Calculated properties

| crystal | space group | theory | result |
|---|---|---|---|
| Y4Rh3Zn | No. 123 | r²SCAN | imaginary dielectric function ε2 (interband only) at 0.5 eV 59; imaginary dielectric function ε2 (interband only) at 0.75 eV 40; imaginary dielectric function ε2 (interband only) at 1 eV 29; imaginary dielectric function ε2 (interband only) at 1.25 eV 17; imaginary dielectric function ε2 (interband only) at 1.5 eV 11; imaginary dielectric function ε2 (interband only) at 2 eV 8.2 |
| HfZrPd | P4/mmm | r²SCAN | imaginary dielectric function ε2 (interband only) at 0.5 eV 35; imaginary dielectric function ε2 (interband only) at 0.75 eV 34; imaginary dielectric function ε2 (interband only) at 1 eV 38; imaginary dielectric function ε2 (interband only) at 1.25 eV 27; imaginary dielectric function ε2 (interband only) at 1.5 eV 27; imaginary dielectric function ε2 (interband only) at 2 eV 31 |
| PdCr2S4 | Fd-3m | r²SCAN | imaginary dielectric function ε2 (interband only) at 0.5 eV 42; imaginary dielectric function ε2 (interband only) at 0.75 eV 12; imaginary dielectric function ε2 (interband only) at 1 eV 7.1; imaginary dielectric function ε2 (interband only) at 1.25 eV 5.8; imaginary dielectric function ε2 (interband only) at 1.5 eV 3.9; imaginary dielectric function ε2 (interband only) at 2 eV 5.9 |
| Ba2PtAg3 | No. 69 | r²SCAN | imaginary dielectric function ε2 (interband only) at 0.5 eV 13; imaginary dielectric function ε2 (interband only) at 0.75 eV 12; imaginary dielectric function ε2 (interband only) at 1 eV 11; imaginary dielectric function ε2 (interband only) at 1.25 eV 17; imaginary dielectric function ε2 (interband only) at 1.5 eV 15; imaginary dielectric function ε2 (interband only) at 2 eV 12 |
| CaScAl4 | F-43m | r²SCAN | imaginary dielectric function ε2 (interband only) at 3 eV 17; imaginary dielectric function ε2 (interband only) at 5 eV 6.9 |
| HfPS | No. 71 | r²SCAN | imaginary dielectric function ε2 (interband only) at 0.5 eV 18; imaginary dielectric function ε2 (interband only) at 0.75 eV 8.5; imaginary dielectric function ε2 (interband only) at 1 eV 6.9; imaginary dielectric function ε2 (interband only) at 1.25 eV 5.1; imaginary dielectric function ε2 (interband only) at 1.5 eV 4.1; imaginary dielectric function ε2 (interband only) at 2 eV 4.1 |
| ordered Mg3In0.5Ga0.5 | No. 123 | r²SCAN | imaginary dielectric function ε2 (interband only) at 3 eV 7.1; imaginary dielectric function ε2 (interband only) at 5 eV 1.1 |
| Sr3Au2As4 | No. 12 | r2SCAN+rVV10 | imaginary dielectric function ε2 (interband only) at 0.5 eV 47; imaginary dielectric function ε2 (interband only) at 0.75 eV 23; imaginary dielectric function ε2 (interband only) at 1 eV 14; imaginary dielectric function ε2 (interband only) at 1.25 eV 9.3; imaginary dielectric function ε2 (interband only) at 1.5 eV 7.8; imaginary dielectric function ε2 (interband only) at 2 eV 14 |
| TiPd4Al3 | No. 166 | r²SCAN | imaginary dielectric function ε2 (interband only) at 3 eV 8.1; imaginary dielectric function ε2 (interband only) at 5 eV 8.4 |
| Hf3Pd2Zn | P4mm | r²SCAN | imaginary dielectric function ε2 (interband only) at 3 eV 15; imaginary dielectric function ε2 (interband only) at 5 eV 9.9 |
| Sr3In3Sn8 | No. 71 | r²SCAN | imaginary dielectric function ε2 (interband only) at 3 eV 14; imaginary dielectric function ε2 (interband only) at 5 eV 3.8 |
| In6SnBi | No. 123 | r²SCAN | imaginary dielectric function ε2 (interband only) at 3 eV 7.7; imaginary dielectric function ε2 (interband only) at 5 eV 1.5 |
| Hf2Ni2Bi | P4/mbm | r²SCAN | imaginary dielectric function ε2 (interband only) at 3 eV 21; imaginary dielectric function ε2 (interband only) at 5 eV 10 |
| ScZrRhCu | No. 216 | r²SCAN | imaginary dielectric function ε2 (interband only) at 3 eV 11; imaginary dielectric function ε2 (interband only) at 5 eV 14 |
| Sb8S3 | No. 166 | r2SCAN+rVV10 | imaginary dielectric function ε2 (interband only) at 3 eV 23; imaginary dielectric function ε2 (interband only) at 5 eV 6.3 |
| NbV4W3 | Pmmm | r²SCAN | imaginary dielectric function ε2 (interband only) at 3 eV 21; imaginary dielectric function ε2 (interband only) at 5 eV 21 |